Computed values

1. bare W(110) surface, inhibitor layer of methanethiol (bound by MeSH → CH3S* + ½ H2), 1.48 nm² periodic slab model: optB88-vdW//r²SCAN+rVV10 (remark: r2SCAN+rVV10 missed its lab check on layers' densities and losses; its electronic state is in doubt) reaction energy per added molecule from 0 to 0.7 per nm² -2.31 eV, reaction energy per added molecule from 0.7 to 1.3 per nm² -2.27 eV, reaction energy per added molecule from 1.3 to 2 per nm² -2.27 eV, reaction energy per added molecule from 2 to 2.7 per nm² -2.27 eV, reaction energy per added molecule from 2.7 to 4 per nm² -2.21 eV, reaction energy per added molecule from 4 to 4.7 per nm² -2.04 eV
2. β-Si<sub>3</sub>N<sub>4</sub>(0001) with OH at 6.0 × 10¹⁴ cm⁻² and NH at 6.0 × 10¹⁴ cm⁻², ordered monolayer of the silanetriol C6H8O3Si (O-H* + R-Si(OH)3 → O-Si(OH)2R* + H2O, R = phenyl): r²SCAN+rVV10 on rev-vdW-DF2 geometries (remark: not checked against measurements; the silanes aren't cross-linked; a small difference, which magnifies errors) reaction energy per additional molecule as coverage goes from 2.00 to 4.00 nm⁻² (negative if favourable) -0.7 eV
3. bare Mo(110) surface, inhibitor layer of phenylphosphonic acid (bound by PhPO3H2 → PC6H6O3* + ½ H2), 1.54 nm² periodic slab model: optB88-vdW//r²SCAN+rVV10 (remark: r2SCAN+rVV10 missed its lab check on layers' densities and losses) reaction energy per added molecule from 0 to 0.7 per nm² -4.67 eV, reaction energy per added molecule from 0.7 to 1.3 per nm² -4.73 eV, reaction energy per added molecule from 1.3 to 2 per nm² -4.99 eV, reaction energy per added molecule from 2 to 2.6 per nm² -1.60 eV
4. bare anatase TiO2(101), ordered monolayer of the thiol C18H38S (R-SH → RS* + H*, R = octadecyl, H* on a surface anion): BEEF-vdW on rev-vdW-DF2 geometries (remark: not checked against measurements; a small difference, which magnifies errors; at one density or more, protons moved, so the layer isn't quite the equation's product) reaction energy per additional molecule as coverage goes from 2.58 to 3.45 nm⁻² (negative if favourable) -1.5 eV
5. unmodified Cu<sub>2</sub>O (111) surface, ordered monolayer of the phosphonic acid C6H6F9O3P (R-PO(OH)2 → RPO3H* + H*, R = 1H,1H,2H,2H-perfluorohexyl, H* on a surface anion): r²SCAN+rVV10 on rev-vdW-DF2 geometries (remark: not checked against measurements; a non-stoichiometric surface may be more stable; a small difference, which magnifies errors; at one density or more, a proton has passed between the heads, so the equation gives their average form; at one density or more, includes a rearrangement of the surface; at one density or more, protons moved, so the layer isn't quite the equation's product) reaction energy per additional molecule as coverage goes from 1.61 to 2.15 nm⁻² (negative if favourable) -3.5 eV
6. pristine Pt(111), ordered monolayer of the thiol C18H38S (R-SH → RS* + ½ H2, R = octadecyl): rev-vdW-DF2 (remark: not checked against measurements; a small difference, which magnifies errors) reaction energy per additional molecule as coverage goes from 3.75 to 4.28 nm⁻² (negative if favourable) -2.3 eV, reaction energy per additional molecule as coverage goes from 4.28 to 5.00 nm⁻² (negative if favourable) -1.6 eV
7. clean monoclinic WO<sub>3</sub>(001), ordered monolayer of the thiol C18H38S (R-SH → RS* + H*, R = octadecyl, H* on a surface anion): optB88-vdW on rev-vdW-DF2 geometries (remark: not checked against measurements; a small difference, which magnifies errors; at one density or more, protons moved, so the layer isn't quite the equation's product) reaction energy per additional molecule as coverage goes from 1.84 to 3.69 nm⁻² (negative if favourable) -3.2 eV
8. clean C54-TiSi<sub>2</sub>(001) surface, inhibitor layer of aniline (bound by aniline → C6H6N* + H*), 1.57 nm² periodic slab model: optB88-vdW//r²SCAN+rVV10 (remark: r2SCAN+rVV10 missed its lab check on layers' densities and losses; its electronic state is in doubt; the full layer is bonded otherwise than a lone molecule; the slab has a lower form) reaction energy per added molecule from 4.5 to 5.1 per nm² -0.71 eV
9. bare α-Al<sub>2</sub>O<sub>3</sub>(0001) slab, ordered monolayer of the alcohol C10H5F17O (R-OH → RO* + H*, R = 1H,1H,2H,2H-perfluorodecyl, H* on a surface anion): BEEF-vdW on rev-vdW-DF2 geometries (remark: not checked against measurements; a small difference, which magnifies errors) reaction energy per additional molecule as coverage goes from 2.56 to 3.41 nm⁻² (negative if favourable) -2.2 eV
10. TiN (100), bare, inhibitor layer of butanethiol (bound by BuSH → C4H9S* + ½ H2), 1.78 nm² periodic slab model: rev-vdW-DF2//r²SCAN+rVV10 (remark: r2SCAN+rVV10 missed its lab check on layers' densities and losses) reaction energy per added molecule from 0 to 0.6 per nm² -1.33 eV, reaction energy per added molecule from 0.6 to 1.1 per nm² -1.39 eV, reaction energy per added molecule from 1.1 to 1.7 per nm² -1.36 eV, reaction energy per added molecule from 1.7 to 2.2 per nm² -1.58 eV, reaction energy per added molecule from 2.2 to 3.4 per nm² -1.34 eV, reaction energy per added molecule from 3.4 to 3.9 per nm² -0.85 eV
11. H-capped silicon (100)-(2×1) surface, one H on each atom of the dimers, inhibitor layer of butylphosphonic acid (bound by BuPO3H2 + H* → PC4H10O3* + H2), 1.18 nm² periodic slab model: HSE06-D3(BJ)//r²SCAN+rVV10 (remark: r2SCAN+rVV10 missed its lab check on layers' densities and losses; this layer may not form) reaction energy per added molecule from 0 to 0.8 per nm² -1.19 eV, reaction energy per added molecule from 0.8 to 1.7 per nm² -1.67 eV, reaction energy per added molecule from 1.7 to 2.5 per nm² -1.71 eV, reaction energy per added molecule from 2.5 to 3.4 per nm² -1.54 eV, reaction energy per added molecule from 3.4 to 4.2 per nm² -1.82 eV, reaction energy per added molecule from 4.2 to 5.1 per nm² -1.04 eV
12. bare wurtzite ZnO(10-10), ordered monolayer of the phosphonic acid C4H11O3P (R-PO(OH)2 → RPO3H* + H*, R = butyl, H* on a surface anion): optB88-vdW on rev-vdW-DF2 geometries (remark: not checked against measurements; a small difference, which magnifies errors; at one density or more, protons moved, so the layer isn't quite the equation's product) reaction energy per additional molecule as coverage goes from 2.39 to 2.98 nm⁻² (negative if favourable) -3.6 eV
13. pristine Cu(100), ordered monolayer of the phosphonic acid C12H11O3P (R-PO(OH)2 → RPO3H* + ½ H2, R = biphenyl-4-yl): optB88-vdW on rev-vdW-DF2 geometries (remark: not checked against measurements; a small difference, which magnifies errors) reaction energy per additional molecule as coverage goes from 3.94 to 4.51 nm⁻² (negative if favourable) -2.3 eV
14. a-HfO<sub>2</sub> (F coverage: 6.7 nm⁻²), inhibitor layer of (dimethylamino)trimethylsilane (bound by SiMe3(NMe2) + F* → C2H6N* + SiC3H9F), 1.19 nm² periodic slab model: optB88-vdW//r²SCAN+rVV10 (remark: r2SCAN+rVV10 missed its lab check on layers' densities and losses; one patch of a glass that a learned potential made; the slab has a lower form; this layer may not form) reaction energy per added molecule from 0 to 0.8 per nm² -0.39 eV, reaction energy per added molecule from 0.8 to 1.7 per nm² -0.12 eV
15. amorphous SiO<sub>2</sub> dried to 1.4 free OH per nm², with strained Si atoms exposed, inhibitor layer of butanethiol (bound by BuSH → C4H9S* + H*, opening a bond of the surface), 1.45 nm² periodic slab model: rev-vdW-DF2//r²SCAN+rVV10 (remark: r2SCAN+rVV10 missed its lab check on layers' densities and losses; one more molecule would fit; one patch of a glass that a learned potential made; sensitive to the site; the slab has a lower form) reaction energy per added molecule from 0 to 0.7 per nm² -2.45 eV, reaction energy per added molecule from 0.7 to 1.4 per nm² -1.15 eV
16. bare Ru(0001), inhibitor layer of C6H6 (bound by C6H6 → C6H6*), 1.57 nm² cell: RPBE//r²SCAN+rVV10 (remark: r2SCAN+rVV10 missed its lab check on layers' densities and losses) reaction energy per added molecule from 0 to 0.6 per nm² -0.66 eV, reaction energy per added molecule from 0.6 to 1.3 per nm² -0.33 eV, reaction energy per added molecule from 1.3 to 1.9 per nm² -0.03 eV, reaction energy per added molecule from 1.9 to 2.5 per nm² 0.52 eV
17. amorphous Ta<sub>2</sub>O<sub>5</sub> with 4.7×10¹⁴ OH/cm², inhibitor layer of aniline (bound by aniline + OH* → C6H6N* + H2O), 1.27 nm² periodic slab model: HSE06-D3(BJ)//r²SCAN+rVV10 (remark: r2SCAN+rVV10 missed its lab check on layers' densities and losses; one patch of a glass that a learned potential made; the slab has a lower form) reaction energy per added molecule from 0 to 0.8 per nm² -0.17 eV, reaction energy per added molecule from 0.8 to 1.6 per nm² -0.09 eV, reaction energy per added molecule from 1.6 to 2.4 per nm² -0.08 eV, reaction energy per added molecule from 2.4 to 3.1 per nm² -0.07 eV